* CoNi<sub>2</sub>Al<sub>3</sub> (space group #164): PET-OMat-S (machine-learned potential) formation energy referenced to the Pm-3m phases of NiAl and CoAl 22.64 meV/atom